Task: estimate the r2SCAN on HSE06 geometries result for the complex formed by Ge substituting for Si and a Li interstitial defect in low quartz (SiO2) (charge 0, spin 1/2, about C1 symmetry, nucleus: O with 1 Si at 1.60 Å and 1 Ge at 1.78 Å, 1.78 Å from the atom with the most spin) (remark: this charge is never the stable one; in a test radical the isotropic part was over 25% off the all-electron value).
Answer: isotropic ¹⁷O HFCC -72.4 MHz and ¹⁷O dipolar hyperfine coupling T (A∥ = a_iso + 2T) -11.6 MHz

Task: estimate the r2SCAN+rVV10 result for hydroxylated α-Al2O3(1-102), with 4.1 terminal OH and 4.1 bridging OH per nm², after adsorbing 4.9 HF per nm² (in-plane supercell area: 1.22 nm2) (remark: the starting surface has a lower form).
Answer: broken backbonds per supercell 0

Q: What does HSE06 on r2SCAN geometries give for a Zn atom (bonded to 3 O; to 4 O without the defect; 2.71 Å from the defect) at an O vacancy holding one H (charge +1; as H on metal; the missing O was bonded to 4 Zn; nearest metals Zn at 1.8 Å, Zn at 2.1 Å, Zn at 2.7 Å, Zn at 2.8 Å and Ga at 3.5 Å) in amorphous 1:3:6 indium-gallium-zinc oxide (remark: such values missed their lab check; a learned potential made the glass)?
A: The ⁶⁷Zn quadrupole coupling constant (C_Q) is 51.4 MHz.

Q: What does r2SCAN meta-GGA give for an In atom (with a share of the trapped electrons; neighbours O at 2.19, 2.20, 2.23, 2.27 and 2.29 Å; nearest metal In at 2.83 Å; 2.08 Å from the defect) at an O vacancy holding one H (charge -1; as H on metal; the missing O was bonded to 2 In and 2 Ga; nearest metals In at 1.8 Å, Ga at 2.0 Å, In at 2.1 Å, Ga at 2.5 Å and Ga at 3.7 Å) in amorphous InGaO_x (In/Ga = 1/2) (remark: not checked against measurements; a learned potential made the glass; metals trap two of the electrons, and in HSE06 such forms are almost never as stable as charge +1; without the cell's charged background, about 0.2 eV higher per unit of positive charge; with the core hole its sign may differ)?
A: The initial-state In 1s core-level shift (CLS) from the mean In binding energy in the defect-free film is -0.10 eV and the initial-state In 1s core-level shift (CLS) from the same atom's binding energy in the pristine structure is 0.17 eV.

Q: What does HISS give for a regular Hf-O bond near the interface of HfO2/nitrided SiO2 on Si(001) (1.1 Å into the amorphous SiO2 from interface 2, the first interface of SiO2 with HfO2, total charge 0, reaction: Hf-O + HF → Hf-F + H-O) (remark: one path at one site in one model; may include a change elsewhere in the stack; not checked against measurements)?
A: The energy change from the isolated neutral site and gaseous HF to the initial state is -0.22 eV and the energy of the reaction-path end point relative to the neutral site and HF at infinite separation is 1.52 eV.

Task: estimate the DD-r2SCAN result for Cu on Y's site in cubic Y2O3 (space group Ia-3) (on the Y site with 6 O neighbours at a mean 2.28 Å, net spin 1 μB at charge +1 and 2 μB at charge 0, in a metastable form at charge 0).
Answer: mass-weighted displacement ΔQ between charge states +1 and 0 2.33 amu^½ Å and largest single-atom relaxation between charge states +1 and 0 0.28 Å

Q: What does ωB97M-V//ωB97X-D3(BJ) give for the gas-phase reaction Ru(C2H5)Cp(CO)2 + Si(NH2)(OSiH3)3 → Ru(NH2)Cp(CO)2 + Si(OSiH3)3(CH2CH3) (second reactant: a molecular model of an amino group on oxide; surface modeled: silicon oxynitride) (remark: not checked against measurements; part of the path wasn't followed, so the barrier may be higher)?
A: The enthalpy of activation at 298 K (singlet pathway, from separated reactants) is 227.7 kJ mol⁻¹.

Task: estimate the r2SCAN ΔSCF result for a Ga atom (neighbours O at 1.87, 1.89 and 1.91 Å; H at 1.52 Å; nearest metal Zn at 2.87 Å; 1.52 Å from the defect) at interstitial H (charge -1; as H on metal; nearest metals Ga at 1.5 Å, Ga at 2.6 Å, Zn at 2.9 Å, Zn at 3.0 Å and Ga at 3.1 Å) in amorphous GaZnO_x (Ga/Zn = 1/2) (remark: not checked against measurements; a learned potential made the glass; usually not the lowest form at this charge; includes a lasting rearrangement of the glass; without the cell's charged background, about 0.2 eV higher per unit of positive charge).
Answer: Ga 2p XPS binding energy shift vs. the mean over Ga atoms in the defect-free film -0.13 eV

Q: What does r2SCAN ΔSCF on r2SCAN+rVV10 geometries give for an O atom (in C9H21O3Ti; bonded to C and Ti, and to Hf of the surface) of the adsorbed product of the step O-H* + Ti(OiPr)4 → O-Ti(OiPr)3* + iPrOH on a-HfO2 functionalized with OH at 6.7 groups/nm² (adsorption density 0.84 nm⁻²) (remark: not checked against measurements; one small patch, and a learned potential made the glass; the product may have lower forms)?
A: The ΔEB(O 1s) relative to O bonded to C and Ti in the free TTIP molecule is -0.80 eV, the initial-state part of the O 1s shift (relative to O bonded to C and Ti in gaseous Ti(OiPr)4) is 0.10 eV and the final-state (screening) part of the O 1s shift (relative to O bonded to C and Ti in gaseous Ti(OiPr)4) is -0.90 eV.

Task: estimate the rev-vdW-DF2 result for the band of the Si-N stretch of N bonded to two C and Si (mixed with the N-C stretch of CH3 bonded to N; N-C stretch of CH2 bonded to C and N; one mode per cell) at the reacting site after the step Si-H* + Hf(NEtMe)4 → Si-NEtMe* + HfH(NEtMe)3 on H-terminated Si(100)-(2×1) (one H per dimer atom) (slab model with a cell area of 1.2 nm²) (remark: not checked against measurements; the product may have lower forms).
Answer: infrared intensity per cell for polarization perpendicular to the surface 5.9 km/mol

Task: estimate the result of a mean-field microkinetic model on r2SCAN+rVV10//rev-vdW-DF2 (worse than guessing on published processes) for thermal ALD of TiSi2 on Si-terminated C54-TiSi2(111) from Ti(CH3)2Cp2, then SiH3CH3 (doses: 10 Pa for 2 s then 100 Pa for 10 s, with 5 s purges) (remark: this model missed its lab check; the model has no sink for the precursor's carbon, so any that stays limits growth; saturation is unsure, as dense layers rebuild the surface; no growth of TiSi2, with solid C favoured; that may be false, as this functional puts deposition too far uphill).
Answer: net per-cycle Si growth at 200 °C 0.00 atoms/nm² and net per-cycle Ti growth at 200 °C 0.00 atoms/nm²

Task: estimate the HSE06 hybrid DFT result for Ni substituting for Si in orthorhombic Si2N2O (space group Cmc2_1) (charge -2, spin 1, about C1 symmetry, nucleus: Si with 1 O at 1.64 Å and 3 N at 1.65 to 1.76 Å, 3.16 Å from the atom with the most spin).
Answer: N↑ − N↓ in the atom's Voronoi cell 0.005 electrons, p-orbital spin population in the atom's PAW sphere 0.001 electrons and d-projected spin magnetization within the atom's PAW sphere 0.002 electrons

Task: estimate the r2SCAN meta-GGA result for an O atom (of a hydroxyl; neighbours Zn at 2.06 Å (which has 4 O), In at 2.20 Å (6 O), In at 2.32 Å (6 O); H at 0.983 Å; 0.98 Å from the defect) at interstitial H (charge +1; as a hydroxyl; nearest metals Zn at 2.4 Å, Ga at 2.4 Å, In at 2.6 Å, In at 2.6 Å and In at 2.7 Å) in amorphous 1:2:1 indium-gallium-zinc oxide (remark: not checked against measurements; a learned potential made the glass; without the cell's charged background, about 0.2 eV higher per unit of positive charge; with the core hole its sign may differ).
Answer: initial-state O 1s core-level shift (CLS) from the mean O binding energy in the defect-free film 1.02 eV and initial-state O 1s core-level shift (CLS) from the same atom's binding energy in the pristine structure 1.40 eV

Task: estimate the RPBE//rev-vdW-DF2 result for the reaction WO2Cl2* → WOCl2* + O* on Si-terminated tetragonal WSi2(112) precovered with 18.5 W per nm² (1.24 nm² cell) (remark: the surface itself rearranges; an adsorbed state may be short-lived; it may split as it lands; the barrier may be too high, as the path starts above the reactants' lowest state; the layer is metastable; only an estimate, as no saddle converged; further bonds break past the saddle).
Answer: activation energy from the adsorbed reactant 1.26 eV

Task: estimate the ωB97X-D3(BJ) result for the transition state for the gas-phase ligand-exchange reaction SiH3N(CH3)2 + SnCl4 → SiH2ClN(CH3)2 + SnHCl3 (reaction path with 2S+1 = 1).
Answer: forming Sn–H bond length 1.83 Å and Sn–H Mayer bond order (forming bond) 0.50

Task: estimate the transition-state theory on HSE06-D3(BJ)//r2SCAN+rVV10 with a CCSD(T) cluster correction result for the reaction CH4(g) + H* → CH3* + H2(g) (exchange with a surface group; the two bonds swap partners) at a surface Si atom on 4H-SiC(11-20):H surface (computational cell spanning 1.07 nm^2) (remark: not checked against measurements).
Answer: log10(r/s⁻¹) per free site from the gas at 1 Torr and 1100 °C -9.1, log10(r/s⁻¹) per free site from the gas at 1 Torr and 1350 °C -7.0 and log10(r/s⁻¹) per free site from the gas at 1 Torr and 1600 °C -5.4